Calculated properties

With r2SCAN meta-GGA, we obtain for the (210) surface of ZrSn2Se4 [Pbam] a surface formation energy of 0.08 J/m^2.
With r²SCAN+rVV10, we obtain for CaPrSiBr [R3m] a formation energy per atom of -1.21 eV atom⁻¹.
Calculations on Dy2Ir2In [P4/mbm] with r2SCAN meta-GGA yield a formation energy per atom of -0.80 eV atom⁻¹.
With r2SCAN meta-GGA, we obtain for Sn5SiO3 [P21] a magnetization M of 0.00 Bohr magnetons per atom.
With r2SCAN meta-GGA, we obtain for a Fe3Ni3B2(10-2) slab [P21] a surface formation energy of 2.56 J/m^2.
Calculations on the (107) surface of Al2Ge7Se [I-4m2] with r²SCAN+rVV10 yield a surface formation energy of 1.10 J/m^2.
With r²SCAN+rVV10, we obtain for GeSb4Se4 [P-3m1] a formation energy per atom of -0.18 eV atom⁻¹.
With r²SCAN+U, we obtain for a Ni2Ge3O8(001) slab [C2/m] a VBM depth below vacuum of 6.83 eV.